First-principles data

crystal; space group; system; method; remark; result
adsorbate-free Rh (111) facet; -; "Ti atom (in Cl2Ti; bonded to 2 Cl, and to 4 Rh of the surface) of the adsorbed product of the step TiCl3* → TiCl2* + Cl* (earlier: TiCl4 dissociates at its bond to Cl), coverage 1.01 per nm²"; r2SCAN ΔSCF on r2SCAN+rVV10 geometries; "its lab check passed, but had no case like this; its calibration, in a metal, may not carry over; the product may have lower forms; less sure for a transition metal in a compound"; Ti 2p3/2 binding energy (referenced to the Fermi level, calibrated to one measured line) 454.54 eV
MoO₂Cl₂ on GaN(10-10) with full OH coverage of the top Ga atoms and full H coverage of the top N atoms (one per atom); -; coverage 1.01 per nm², intact; rev-vdW-DF2//r2SCAN+rVV10; not checked against measurements; adsorption energy, negative when adsorption is favourable -1.34 eV
rhombohedrally stacked bilayer WSi₂N₄ (AbBcBbA–BcCaCcB); -; at +4% biaxial strain, sites lettered from the bottom, anions in capitals; HSE06-D3(BJ) on r2SCAN+rVV10 geometries; not checked against measurements; potential step (top vacuum minus bottom vacuum) 199.4 mV
gaseous TiCl(OH); -; name: chloro(hydroxo)titanium; binary-encounter-Bethe (BEB) theory on G0W0 levels//ωB97X-D3(BJ); not checked against measurements; "total electron ionization cross section at 8 eV 0.0295 Å²; total electron ionization cross section at 10 eV 0.231 Å²; total electron ionization cross section at 12 eV 0.598 Å²; total electron ionization cross section at 15 eV 2.13 Å²; total electron ionization cross section at 20 eV 4.35 Å²; total electron ionization cross section at 30 eV 7.14 Å²"
amorphous In-Zn oxide (In:Zn = 2:1); -; O atom (bonded to 2 In and 2 Zn at 1.95 to 2.15 Å), defect-free, quenched sample 7; LAK on r2SCAN geometries; "such values missed their lab check; a learned potential made the glass"; electric quadrupole coupling constant C_Q of the O-17 nucleus 1.64 MHz
amorphous multicomponent oxide with In, Ga and Zn cations in a mole ratio of 3:1:1; -; O atom (bonded to 2 In, 1 Ga and 1 Zn at 1.91 to 2.21 Å), defect-free, quenched sample 5; r2SCAN with semicore states; "such values missed their lab check; a learned potential made the glass"; electric quadrupole coupling constant C_Q of the O-17 nucleus 3.06 MHz
surface reaction HCOOH* → CHOH* + O* on the (111) face of iridium at an initial methylcyclopentadienyl (MeCp) coverage of 1.9 nm⁻²; -; 1.61 nm² cell; RPBE//rev-vdW-DF2; -; E_TS − E(separately adsorbed products) 0.56 eV
amorphous In-Ga mixed oxide with a molar In-to-Ga ratio of 1:2; -; Ga atom (bonded to 5 O at 1.89 to 2.10 Å), defect-free, quenched sample 8; r2SCAN with semicore states; "such values missed their lab check; a learned potential made the glass"; ⁷¹Ga quadrupole coupling C_Q (eQV_zz/h) 24.2 MHz
diamond cubic Si; Fd-3m; Ga on Si's site next to In on Si's site, net spin 1 μB at charge -1 and 0 μB at charge -2; HISS + one-dimensional multiphonon theory with HSE06 coupling; "the pair isn't bound at some charges; depends on where the coupling is taken; such values missed their lab check badly, and real capture can be far faster"; direct MPE electron capture cross section at 300 K (initial charge -1) 1.4e-18 cm²
near-interface V_S–N defect in an a-HfO₂/ML WS₂ stack; -; 1.5 Å into the monolayer WS2 from interface 1; r2SCAN+rVV10; "one site in one model; the same calculation in HSE06 missed its lab check"; trap energy above the valence band of 1L WS₂, 0/-1 transition 0.46 eV
a shorted capacitor of wurtzite Al0.67Sc0.33N (0001) between Ru-ended RuAl(001) electrodes; -; 8 cation planes thick, ordered alloy with zigzag chains of the rarer cation, CsCl-type RuAl strained to fit the film, abrupt single-domain model, polarized from bottom to top, with one N moved from the film's outermost layer into the electrode at the bottom interface, one per 83 Å², neutral cell, planes counted from the interface that the polarization points away from; r2SCAN+rVV10; "not checked against measurements; the electrode is strained by up to 5.5%"; "band shift due to the defect at cation plane 7, relative to E_F 0.01 eV; band shift due to the defect at cation plane 8, relative to E_F 0.01 eV"
(Sc, Mo) co-doped monoclinic ZrO₂ (P21/c) with 12.5% Sc and 6.25% Mo on the cation sites; -; stress-free, one quasi-random Zr26Sc4Mo2O64 cell; r2SCAN+rVV10; -; "ECN(O) 3.3; mean interatomic distance from O to its bonded neighbors 2.120 Å"
dissociation of adsorbed Ni(CH₃CH(CH₃)NCHCHNC(CH₃)CH₃) into Ni* and CH₃CH(CH₃)NCHCHNC(CH₃)CH₃* on Ni(111); -; -; r2SCAN+rVV10//rev-vdW-DF2; "the same calculation in rev-vdW-DF2 missed its lab check; DFT didn't follow the whole path"; barrier height from the adsorbed reactant to the transition state 0.92 eV
gas-phase dissociative ionization e⁻ + CoCp(PH3) → CoCp + PH3⁺ + 2 e⁻; -; -; CCSD(T)//ωB97X-D3(BJ); "not checked against measurements; some of this molecule's thresholds have a large triples correction"; thermodynamic energy threshold E_thr at 0 K 11.41 eV
4H-silicon carbide; -; vanadium at the Si position complexed with a F interstitial, 4H polytype, charge +1, spin 1/2, on the quasi-cubic site of Si, about C1 symmetry, nucleus: C with 3 Si at 1.82 to 1.87 Å and 1 V at 1.99 Å, 1.99 Å from the atom with the most spin; hybrid DFT (HSE06); -; "¹³C Fermi contact term a -12.6 MHz; axial component b of the carbon-13 hyperfine tensor (A∥ = a + 2b) 2.94 MHz; N↑ − N↓ in the atom's Voronoi cell -0.001 electrons; s-projected spin magnetization within the atom's PAW sphere -0.002 electrons; site-projected net spin of p character (PAW sphere) -0.008 electrons"
molybdenum (Mo); No. 229; F_Mo–N_i pair (with F off-center), 108-site supercell, 2.76 Å apart, sharing 2 host neighbours, F beside 5 Mo, N beside 4 Mo; PBEsol on rescaled r2SCAN geometries; "not checked against measurements; may include binding to the vacancy beside F; the interaction reaches far, so further shells and periodic images may matter"; E_b (positive if bound) 0.227 eV
the gas-phase oxidative addition Rh(Me-amd)(CO)2 + HF → RhH(Me-amd)F(CO)2; -; Me-amd: N,N'-dimethylacetamidinate; ωB97M-V//ωB97X-D3(BJ); -; "κ_Eckart (highest TS, 100 °C) 2; κ_Eckart (highest TS, 200 °C) 1.5; κ_Eckart (highest TS, 300 °C) 1.3; κ_Eckart (highest TS, 400 °C) 1.2"
hydroxylated anatase TiO₂(001) surface with a terminal OH density of 4.7 nm⁻²; -; "reaction O-Ti(OiPr)3* → O-TiH(OiPr)2* + Me2C=O (β-hydride elimination; following O-H* + Ti(OiPr)4 → O-Ti(OiPr)3* + iPrOH; the grafted Ti is bonded to one O and one OH of the surface), 1.28 nm² cell"; rev-vdW-DF2//r2SCAN+rVV10; "not checked against measurements; the saddle may be that of another motion"; "activation energy 2.18 eV; reverse reaction barrier relative to the adsorbed product state 0.24 eV"
CoCl2(10-14); -; reaction Co* + 2 Cl* + 2 Hdmae(g) → Co vacancy + Co(dmae)2(g) + 2 HCl(g) (dmae = 2-dimethylaminoethoxide) at a top Co atom (originally bonded to 5 Cl), 1.49 nm² cell; r2SCAN+rVV10; this method missed its lab check on which materials etch; ΔE_rxn per atom removed (overall reaction) 2.49 eV
zinc blende Zn0.67Mg0.33O with Sc on 8.33% of the cation sites and compensating vacancies on 4.17% of the cation sites; -; stress-free, one quasi-random Zn26Mg16Sc4O48 cell; DFT (r2SCAN); not checked against measurements; a-axis lattice constant 4.584 Å
amorphous hydrogenated silicon carbide (a-SiC:H) containing 42 at.% hydrogen (Si₄₀C₄₄H₆₀ model); -; reaction Si-Si + HBr → Si-Br + H-Si of one molecule with one Si-Si bond, at one 2.31 Å bond picked as typical, with the attacked Si bonded to 1 H, 2 C and 1 Si, and the leaving Si to 2 C and 2 Si at angles of 103°, 113° and 114° to the bond, in the product; r2SCAN+rVV10; the glass is a bond-switching model; "q_Bader(attacked Si) 2.72 e; Bader charge of the leaving silicon 2.24 e; Bader charge on the Br atom of the molecule -0.69 e; atoms-in-molecules (AIM) net charge of the transferred hydrogen -0.68 e"
wurtzite Al₀.₆₇Sc₀.₃₃N(0001) film sandwiched between two W(110) electrodes under short-circuit boundary conditions; -; 8 cation planes thick, ordered alloy with zigzag chains of the rarer cation, bcc W strained to fit the film, abrupt single-domain model, with 2/3 N added for each outermost cation at its top interface, polarized toward the top interface; r2SCAN+rVV10; not checked against measurements; "polarization along the film normal for the mid-film geometry at zero electric field, with respect to the layered hexagonal structure 111.4 μC/cm2; electric displacement at the centre of the film 114.6 μC/cm2; out-of-plane strain at the film center relative to bulk with the same in-plane lattice parameters 0.6 %; average out-of-plane polar off-centering of cations relative to anions in the bulk 0.50 Å"
sigma-9 (221)[1-10] symmetric tilt grain boundary in bcc W containing Si; -; one solute atom per 0.90 nm²; DFT (PBEsol); only its sign in r2SCAN was checked against measurements; change in ideal work of separation per segregant atom, Rice-Wang thermodynamic model, segregant remaining at its as-fractured site (negative if embrittling) 0.40 eV
amorphous multicomponent oxide with In, Ga and Zn cations in a mole ratio of 1:1:2; -; O atom (bonded to 1 Ga and 3 Zn at 1.87 to 2.14 Å), defect-free, quenched sample 7; LAK on r2SCAN geometries; "such values missed their lab check; a learned potential made the glass"; electric quadrupole coupling constant C_Q of the O-17 nucleus -2.12 MHz